Calculated properties

With HSE06-D3(BJ)//r2SCAN+rVV10, we obtain for the reaction [C2H5O]* + Hf(NEtMe)4 → NEtMe* + [C2H5O]Hf(NEtMe)3 (Hf(NEtMe)4 = tetrakis(ethylmethylamido)hafnium) at a full inhibitor layer of ethanol (bound by EtOH + OH* → C2H5O* + H2O; 5.9 per nm²), less one molecule per cell, on amorphous HfO₂ with 6.7×10¹⁴ OH/cm² (lateral cell area: 1.19 nm²) (remark: not checked against measurements; one patch of a glass that a learned potential made) a reaction energy from the separated reactants to the adsorbed products of -0.59 eV.